## FeCo2 intermetallic [P-6m2], (11-20) facet, t_film = 6.1 Å
SevenNet-0 (machine-learned potential) results
surface energy γ: 2.15 J/m2

## VPdNi intermetallic [Imm2], (110) facet, t_film = 10.8 Å
PBEsol results
remark: doubtful: it includes the strain energy of another functional's geometry
surface energy γ: 2.44 J/m2

## C49-TiSi2, (100) facet, t_film = 5.3 Å
RPBE results
remark: doubtful: it includes the strain energy of another functional's geometry
surface energy γ: 1.90 J/m2

## strontium zirconium titanium oxide (Sr2ZrTiO6) [I4/m], (100) facet, t_film = 11.4 Å
LDA results
remark: doubtful: it includes the strain energy of another functional's geometry
surface energy γ: 1.25 J/m2

## hexagonal Ag2O [P-3m1], (10-11) facet, t_film = 12.1 Å
MACE-MPA-0 (machine-learned potential) results
surface energy γ: 0.58 J/m2

## Zn2SSe [Cm], (010) surface, 7.8 Å film
PBEsol results
surface energy γ: 0.40 J/m2

## Ta2GeTe [Imm2], (010) facet, t_film = 3.6 Å
PET-OMat-S (machine-learned potential) results
surface energy γ: 1.34 J/m2

## W2Ag [Fmmm], (001) surface, 13.9 Å film
WC results
remark: doubtful: it includes the strain energy of another functional's geometry
surface energy γ: 4.03 J/m2

## magnesium tin sulfide (Mg2SnS3) [Immm], (010) facet, t_film = 11.0 Å
optB86b-vdW results
remark: doubtful: it includes the strain energy of another functional's geometry
surface energy γ: 0.33 J/m2

## ZrSi3O8 [Cmmm], (100) surface, 9.1 Å film
PBE results
remark: doubtful: it includes the strain energy of another functional's geometry
surface energy γ: 0.94 J/m2

## hcp Sc, (0001) facet, t_film = 5.1 Å
PBEsol results
surface energy γ: 1.30 J/m2

## rock-salt HfC [Fm-3m], (001) facet, t_film = 4.6 Å
PBE results
surface energy γ: 1.84 J/m2
experimental value: HfC (phase not stated): mean surface energy 1.825 J/m² (1773 K, multiphase equilibrium)

## FeB-type YNi, (010) facet, t_film = 4.1 Å
PBEsol results
surface energy γ: 1.38 J/m2

## InTe-II, (001) facet, t_film = 9.4 Å
PBE results
surface energy γ: 0.19 J/m2

## beryllium cobalt silicide (BeCo2Si) [Fm-3m], (110) facet, t_film = 3.8 Å
PBEsol results
surface energy γ: 2.79 J/m2

## hcp Ag [P63/mmc], (0001) facet, t_film = 11.8 Å
vdW-DF-C09 results
surface energy γ: 1.30 J/m2
experimental value: Ag (Fm-3m): mean surface energy 1.14 J/m² (crystal-vapor)